Calculated properties

- CuSn2Sb3 (Cc), at 1 GPa: r²SCAN distance from antimony to the furthest atom in its first coordination sphere 2.856 Å, volume change -1.925 %
- ordered Ti2Ru3BiSb0.5As0.5 (Cm), -1% biaxial strain in the (001) plane: r²SCAN distance from antimony to the furthest atom in its first coordination sphere 3.113 Å, εzz (z normal to the (001) plane) 0.909 %
- Ag1 Sb1 Tl2 (Amm2), at 2 GPa: r²SCAN distance from antimony to the furthest atom in its first coordination sphere 3.257 Å, volume change -5.612 %
- S2 Sb1 Sc4 (Cmcm): r²SCAN distance from antimony to the furthest atom in its first coordination sphere 2.969 Å
- Ca2 N1 Sb1 Zn1 (P21/m), +1% biaxial strain in the (100) plane: HSE06 distance from antimony to the furthest atom in its first coordination sphere 2.580 Å, εzz (z normal to the (100) plane) -0.654 %